First-principles data

Formula	Symmetry	Case	Theory	Remark	Result	lab value
Na2SiTeO6	R3	Ta replacing Te, 1 in 4	hybrid DFT (HSE06)	doubtful: two programs disagree under PBEsol	substitution energy -3.90 eV	-
Ba2Sn3O8	C2/m	-	DFT (r2SCAN)	-	V/N 16.3 Å³ per atom	-
BiAsS3	Pnma	(010) surface plane, 7.5 Å film	DFT (r2SCAN)	-	electron affinity (EA) 4.00 eV	-
CaPd2InGa	P4/nmm	(100) surface, 4.3 Å film	MS-B86bl	-	D(E) averaged from about 0.2 eV below to about 0.2 eV above E_F 0.486 states/eV per atom	-
CoGa3	P42/mnm	(100) surface plane, 6.2 Å film	DFT (PBEsol)	-	calculated bandgap energy 0.00 eV	bulk CoGa3 (tetragonal, P42/mnm): band gap = 0 eV (a metal, no gap)
Pt2NiAl3	R3m	Ga replacing Al (site 1 of 3), 1 in 12	LAK	-	D(E) averaged from about 0.4 eV below to about 0.4 eV above E_F 0.472 states/eV per atom	-
KNaSn2Cl6	R3	neutral Cl vacancy (site 1 of 2), 30-atom cell	DFT (PBEsol)	-	net μ_spin per cell 1 μ_B; maximum spin magnetic moment on a single atom 0.246 μ_B	-
SnZr2MoS8	C2/m	neutral Zr vacancy, 24-atom cell, from the pure elements	DFT (r2SCAN)	-	defect formation energy 7.20 eV	-
In4Ga2N5As	P1	neutral native Ga interstitial, 24-atom cell, from the pure elements	DFT (PBEsol)	doubtful: a label or description may not fit the structure that was computed	defect formation energy 2.63 eV	-
Zn2V3O8	C2/m	-	rMS-RPBEl	-	maximum spin magnetic moment on a single atom 1.120 μ_B	-
AlB2-type ZrB2	P6/mmm	-	WC	-	D(E) averaged from about 0.2 eV below to about 0.2 eV above E_F 0.107 states/eV per atom	-
K2TlPO4	Imm2	-	DFT (r2SCAN)	doubtful	hole conductivity effective mass (directional harmonic mean) 1.351 m_e	-
ordered Cd0.5Zn0.5Se0.5Te0.5	Cc	(010) surface plane, 17.2 Å film	hybrid DFT (HSE06)	-	calculated minimum direct band gap 2.088 eV	-
Sc5SnBi4	I4/m	Ag replacing Bi, 1 in 12	r²SCAN+SOC	doubtful: it includes the strain energy of another functional's geometry	substitution energy 1.96 eV	-
ordered Ba0.5Ca0.5F	R-3m	-	SevenNet-0+D3(BJ) (machine-learned potential)	doubtful: it relaxed to a cell whose proportions differ from the given one's by over 8%	E_form -2.89 eV atom⁻¹	-
Mg3IrCu2	P-3m1	Fe replacing Cu (site 3 of 3), 1 in 12	DFT (PBEsol)	-	substitution energy 1.11 eV	-